Formula  Symmetry  Case  measured  Theory  Remark  Result
trigonal Pb₃C₂Ge  No. 156  -  -  MACE-MPA-0 (machine-learned potential)  -  lowest zone-centre optic mode frequency (negative when imaginary) 32.74 cm^-1
rhombohedral MgSiAs₂  No. 166  -  -  PET-MAD-S 1.6 (machine-learned potential)  -  lowest zone-centre optic mode frequency (negative when imaginary) 119.5 cm^-1
NbSiC2  P3m1  -  -  PET-OMat-S (machine-learned potential)  -  lowest zone-centre optic mode frequency (negative when imaginary) 31.70 cm^-1
hcp Cd  -  -  -  r2SCAN  doubtful: it relaxed to a cell whose proportions differ from the given one's by over 8%  lowest zone-centre optic mode frequency (negative when imaginary) 35.37 cm^-1
orthorhombic ordered SrZrSe₁.₅Te₁.₅  No. 38  -  -  PET-OMat-S (machine-learned potential)  -  lowest zone-centre optic mode frequency (negative when imaginary) -47.56 cm^-1
trigonal ZrTi₂N₃  No. 164  at 5 GPa  -  PET-OMat-S (machine-learned potential)  -  lowest zone-centre optic mode frequency (negative when imaginary) 151.6 cm^-1
orthorhombic LiLaMgP₂  No. 47  -  -  SevenNet-0 (machine-learned potential)  doubtful: it relaxed to a cell whose proportions differ from the given one's by over 8%  lowest zone-centre optic mode frequency (negative when imaginary) 94.90 cm^-1
cubic RuSi  No. 198  on the lattice of FeSi  -  PBE  -  lowest zone-centre optic mode frequency (negative when imaginary) 197.6 cm^-1
wurtzite ZnTe  P63mc  -1.5% biaxial strain in the (0001) plane  -  PBEsol  -  lowest zone-centre optic mode frequency (negative when imaginary) 39.42 cm^-1
monoclinic ordered Sn₀.₅Si₀.₅S₂  No. 5  -  -  LDA  -  lowest zone-centre optic mode frequency (negative when imaginary) -54.90 cm^-1
tetragonal ZrO₂  No. 137  -  electronic permittivity = 4.9 (tetragonal, average over directions); ZrO2 (baddeleyite, P21/c): size of the birefringence = 0.07 (single crystal, at 589 nm); ZrO2 (tetragonal, P42/nmc): refractive index = 2.05 (film, visible region, approximate)  PBEsol  -  lowest zone-centre optic mode frequency (negative when imaginary) 117.4 cm^-1; direction-averaged optical dielectric constant 5.594; direction-averaged n(0) 2.365; Δn (ne − no) -0.128
InGa2Bi3  P3m1  -  -  PET-MAD-S 1.6 (machine-learned potential)  -  lowest zone-centre optic mode frequency (negative when imaginary) 29.89 cm^-1
NiAs-type PtSn  P63/mmc  -  -  PBEsol  -  lowest zone-centre optic mode frequency (negative when imaginary) 76.74 cm^-1
trigonal ordered Al₀.₅In₀.₅N  No. 156  -  -  LDA  -  lowest zone-centre optic mode frequency (negative when imaginary) 144.6 cm^-1
tetragonal HfSiSe  No. 129  -  -  r2SCAN  -  lowest zone-centre optic mode frequency (negative when imaginary) 89.27 cm^-1
hexagonal ordered Si₀.₅Ge₀.₅  No. 187  -1.5% biaxial strain in the (10-10) plane, other dimensions held  -  PBE  -  lowest zone-centre optic mode frequency (negative when imaginary) 63.96 cm^-1
tetragonal LaZnSbSe  No. 129  -  -  r2SCAN  -  lowest zone-centre optic mode frequency (negative when imaginary) 40.55 cm^-1
tetragonal HfTiVN₃  No. 107  -  -  PET-OMat-S (machine-learned potential)  -  lowest zone-centre optic mode frequency (negative when imaginary) 136.2 cm^-1
trigonal SiC  No. 156  -  SiC (phase not stated): electronic permittivity = 6.7 (table mostly at 300 K); SiC (α (4H or 6H)): size of the birefringence = 0.043 (single crystal, at 589 nm); SiC (α, P63mc): refractive index = 2.68  PBEsol  -  lowest zone-centre optic mode frequency (negative when imaginary) 163.1 cm^-1; direction-averaged optical dielectric constant 7.131; direction-averaged n(0) 2.670; Δn (ne − no) 0.041
cubic Mn₃RhN  No. 221  -  -  PBE+rVV10L  -  lowest zone-centre optic mode frequency (negative when imaginary) -121.5 cm^-1
trigonal ordered In₀.₅Al₀.₅As₀.₅Sb₀.₅  No. 156  -  -  PBEsol  -  lowest zone-centre optic mode frequency (negative when imaginary) 40.26 cm^-1
fluorite-type Al2Cu  Fm-3m  at 20 GPa  -  PBE  -  lowest zone-centre optic mode frequency (negative when imaginary) 329.1 cm^-1
orthorhombic ordered Ge₀.₂₅Si₀.₇₅O₂  No. 47  -  -  rigid-ion Morse (force field)  -  lowest zone-centre optic mode frequency (negative when imaginary) 166.0 cm^-1
orthorhombic LaTaO₄  No. 31  on the lattice of LuTaO4  -  SevenNet-0 (machine-learned potential)  -  lowest zone-centre optic mode frequency (negative when imaginary) -25.72 cm^-1
rhombohedral SnPbGe₂  No. 160  -  -  PET-OMat-S (machine-learned potential)  -  lowest zone-centre optic mode frequency (negative when imaginary) 31.35 cm^-1
wurtzite InN  P63mc  -3% biaxial strain in the (10-10) plane  -  GFN1-xTB (tight binding)  -  lowest zone-centre optic mode frequency (negative when imaginary) 65.09 cm^-1
rhombohedral ordered In₀.₂Ga₀.₈P₀.₆As₀.₄  No. 160  -  -  MACE-MPA-0+D3(BJ) (machine-learned potential)  -  lowest zone-centre optic mode frequency (negative when imaginary) 39.81 cm^-1
B1 InAs  -  +1.6% biaxial strain in the (111) plane  -  LDA  -  lowest zone-centre optic mode frequency (negative when imaginary) 118.8 cm^-1
trigonal YScAlN₃  No. 156  -1.2% uniaxial strain along [1-100]  -  PET-OMAD-S (machine-learned potential)  -  lowest zone-centre optic mode frequency (negative when imaginary) 139.8 cm^-1
cubic Cu₂NiAl  No. 225  at 6 GPa  -  PBEsol  -  lowest zone-centre optic mode frequency (negative when imaginary) 188.4 cm^-1
rhombohedral Ru₄PbSi₃  No. 146  -  -  MACE-MPA-0 (machine-learned potential)  -  lowest zone-centre optic mode frequency (negative when imaginary) 108.2 cm^-1
tetragonal SrTiO₃  No. 99  -  SrTiO3 (Pm-3m): electronic permittivity = 6.2 (from n squared), refractive index = 2.409 (single crystal, at 589 nm, Verneuil boule); SrTiO3 (phase not stated): size of the birefringence = 0.001 (single crystal, 99% 18O-substituted, ferroelectric, approximate low-temperature maximum, zero field, rotating analyzer)  PBE  -  lowest zone-centre optic mode frequency (negative when imaginary) -69.68 cm^-1; direction-averaged optical dielectric constant 6.001; direction-averaged n(0) 2.450; Δn (ne − no) -0.099